Calculated properties

A sheet of BiNbS₂Se₂ (both in-plane lattice constants changed by +4.5%) was studied in PET-MAD-S 1.6+D3(BJ) (machine-learned potential), where its energy relative to the unstrained cell equals 32.64 meV/atom and its mean in-plane stress, positive in tension equals 2.378 N/m.

monoclinic CoGeTe₂ in C2/m, monoclinic was studied in PBE (remark: doubtful: it includes the strain energy of another functional's geometry), where its formation energy equals 0.12 eV/atom.

Within optB88-vdW, AuCuSn2 in P-3m1 (+3% uniaxial strain along [1-100]) is found to have a density of states within about 0.2 eV of the Fermi level of 0.320 states/eV per atom.

Bi2O2Se in I4/mmm (-1.5% uniaxial strain along [001]) was studied in PET-OMAD-S (machine-learned potential), where its lowest optical phonon at the zone centre (negative if imaginary) equals 56.60 cm⁻¹.